Task: estimate the DFT (r2SCAN) result for tetragonal SrRe2P2 [I4/mmm, #139] (without spin polarization).
Answer: incompressibility 101 GPa

Task: estimate the r2SCAN+rVV10 result for monoclinic Rb2Mo8O25 [C2/m, #12].
Answer: incompressibility 46 GPa

Task: estimate the DFT (r2SCAN) result for Heusler Ni2MnGe [Fm-3m, #225].
Answer: incompressibility 174 GPa

Q: What does DFT (r2SCAN) give for La9Hg3N4 [P4/mmm] (no spin)?
A: The incompressibility is 75 GPa.